With PET-MAD-S 1.6 (machine-learned potential), we obtain for the (110) surface of Mg3Zn2Sn [P4/mmm, No. 123] (film thickness 11.7 Å) a surface energy σ of 0.71 J/m². With r2SCAN+rVV10, we obtain for the (100) surface of Nb6NiCu [I4/mmm, No. 139] (film thickness 11.6 Å) a surface energy σ of 2.52 J/m².